Formula, Space group, Case, Functional, Remark, Surface energy [J/m2]
K₃Ge(OH)S₃·H₂O, P-1, (11-1) slab, r2SCAN+rVV10, perhaps lowered by a distortion, 0.33